a-InGaZnO (In:Ga:Zn = 10:1:1), O atom (bonded to 4 In at 2.04 to 2.56 Å), quenched structure 4, no defects | r2SCAN with semicore states (remark: such values missed their lab check; a learned potential made the glass) | nuclear quadrupole coupling constant C_Q of ¹⁷O 3.98 MHz
InGaZnO4 (amorphous), O atom (bonded to 3 In and 1 Ga; to 2 In and 1 Ga without the defect; 2.08 Å from the defect) at an O vacancy holding one H (charge +1; as H on metal; the missing O was bonded to 3 In and 1 Ga; nearest metals In at 1.9 Å, In at 2.1 Å, Ga at 2.4 Å, In at 2.4 Å and Ga at 3.3 Å) | LAK on r2SCAN geometries (remark: such values missed their lab check; a learned potential made the glass; includes a lasting rearrangement of the glass) | nuclear quadrupole coupling constant C_Q of ¹⁷O -0.98 MHz
amorphous In-Ga mixed oxide with a molar In-to-Ga ratio of 1:1, O atom (bonded to 1 In and 2 Ga; 2.56 Å from the defect) at interstitial H (charge -1; as H on metal; nearest metals Ga at 1.6 Å, In at 1.8 Å, Ga at 3.3 Å, In at 3.3 Å and In at 3.5 Å) | LAK on r2SCAN geometries (remark: such values missed their lab check; a learned potential made the glass; usually not the lowest form at this charge; includes a lasting rearrangement of the glass) | nuclear quadrupole coupling constant C_Q of ¹⁷O 3.48 MHz
a-InGaZnO (In:Ga:Zn = 4:2:3), O atom (bonded to 1 Ga and 3 Zn; 3.21 Å from the defect) at interstitial H (charge -1; as H on metal; nearest metals In at 1.9 Å, Ga at 2.0 Å, Ga at 2.1 Å, Ga at 2.8 Å and Zn at 3.4 Å) | HSE06 on r2SCAN geometries (remark: such values missed their lab check; a learned potential made the glass; usually not the lowest form at this charge) | nuclear quadrupole coupling constant C_Q of ¹⁷O 2.39 MHz
a-InGaZnO (In:Ga:Zn = 1:1:2), O atom (bonded to 1 Ga and 2 Zn; 2.67 Å from the defect) at an O vacancy holding two H (charge 0; as two H on metals; the missing O was bonded to 1 In and 3 Zn; nearest metals Zn at 1.8 Å, In at 2.1 Å, Zn at 2.1 Å, Zn at 2.6 Å and Zn at 3.5 Å) | HSE06 on r2SCAN geometries (remark: such values missed their lab check; a learned potential made the glass) | nuclear quadrupole coupling constant C_Q of ¹⁷O 4.96 MHz
a-InGaZnO (In:Ga:Zn = 3:1:2), O atom (bonded to 3 In, 1 Ga and 1 Zn; to 2 In and 1 Ga without the defect; 3.64 Å from the defect) at interstitial H (charge -1; as H on metal; nearest metals Ga at 1.7 Å, In at 1.9 Å, Zn at 2.2 Å, Ga at 3.0 Å and In at 3.4 Å) | HSE06 on r2SCAN geometries (remark: such values missed their lab check; a learned potential made the glass; the structure isn't a minimum in HSE06; usually not the lowest form at this charge; the sign means little, as η is near 1) | nuclear quadrupole coupling constant C_Q of ¹⁷O 1.93 MHz
amorphous In-Ga-Zn oxide (In:Ga:Zn = 5:1:6), O atom (bonded to 2 In and 2 Zn at 2.04 to 2.28 Å), defect-free, quenched sample 3 | LAK on r2SCAN geometries (remark: such values missed their lab check; a learned potential made the glass) | nuclear quadrupole coupling constant C_Q of ¹⁷O -1.96 MHz
a-InGaZnO (In:Ga:Zn = 2:2:1), O atom (neighbours In at 2.08 Å (which has 5 O), In at 2.08 Å (6 O), In at 2.11 Å (5 O); 2.6 Å from the defect) at interstitial H (charge -1; as H on metal; nearest metals In at 1.9 Å, In at 2.0 Å, Ga at 2.6 Å, Ga at 3.1 Å and In at 3.1 Å) | r2SCAN meta-GGA (remark: such values missed their lab check; a learned potential made the glass; usually not the lowest form at this charge) | nuclear quadrupole coupling constant C_Q of ¹⁷O 4.40 MHz | quadrupolar asymmetry parameter ηQ 0.60
a-InGaZnO (In:Ga:Zn = 1:2:1), O atom (bonded to 1 In and 2 Ga; 3.83 Å from the defect) at an O vacancy holding one H (charge -1; as H on metal; the missing O was bonded to 2 In and 1 Ga; nearest metals Ga at 1.6 Å, In at 1.9 Å, In at 2.3 Å, In at 3.2 Å and Zn at 3.3 Å) | HSE06 on r2SCAN geometries (remark: such values missed their lab check; a learned potential made the glass; metals trap two of the electrons, and in HSE06 such forms are almost never as stable as charge +1) | nuclear quadrupole coupling constant C_Q of ¹⁷O 5.98 MHz
a-InGaZnO (In:Ga:Zn = 1:3:2), O atom (bonded to 1 In, 2 Ga and 1 Zn; to 2 Ga and 1 Zn without the defect; 2.41 Å from the defect) at an O vacancy holding one H (charge -1; as H on metal; the missing O was bonded to 2 In, 1 Ga and 1 Zn; nearest metals In at 2.0 Å, In at 2.2 Å, Ga at 2.2 Å, Zn at 2.3 Å and Ga at 3.5 Å) | HSE06 on r2SCAN geometries (remark: such values missed their lab check; a learned potential made the glass; metals trap two of the electrons, and in HSE06 such forms are almost never as stable as charge +1) | nuclear quadrupole coupling constant C_Q of ¹⁷O -3.21 MHz
a-InGaZnO (In:Ga:Zn = 1:1:4), O atom (bonded to 1 In and 3 Zn; 3.90 Å from the defect) at interstitial H (charge -1; as a hydroxyl; nearest metals Zn at 2.4 Å, Zn at 2.5 Å, Ga at 2.5 Å, Ga at 2.8 Å and In at 3.2 Å) | LAK on r2SCAN geometries (remark: such values missed their lab check; a learned potential made the glass; it may ionize in a larger cell; metals trap two of the electrons, and in HSE06 such forms are almost never as stable as charge +1; includes a lasting rearrangement of the glass) | nuclear quadrupole coupling constant C_Q of ¹⁷O -3.05 MHz
Ga2O3 (amorphous), O atom (bonded to 3 Ga at 1.81 to 1.93 Å), quenched structure 4, no defects | r2SCAN meta-GGA (remark: such values missed their lab check; a learned potential made the glass) | nuclear quadrupole coupling constant C_Q of ¹⁷O 6.31 MHz | quadrupolar asymmetry parameter ηQ 0.26